When Y6Al2C (Fm-3m, No. 225) is calculated with PET-OMAD-S (machine-learned potential), the GH is 41.39 GPa, the Hill Young's modulus EH is 99.95 GPa, the elastic stiffness constant C11 is 99.47 GPa, the elastic stiffness constant C12 is 35.67 GPa, the elastic stiffness constant C44 is 49.27 GPa and the Poisson's ratio (Hill) is 0.207.
When CaAg3Ge (P4mm, No. 99) is calculated with PET-OMat-S (machine-learned potential), the formation energy from the elements is -0.21 eV per atom.
When Cd3In3P3SeS2 (Cm, No. 8) is calculated with DFT (PBEsol), the compression modulus is 62 GPa.
When YAsO2S (P3m1, No. 156) is calculated with DFT (r2SCAN) (remark: doubtful), the hole effective mass (harmonic mean over directions) is 1.018 m_e.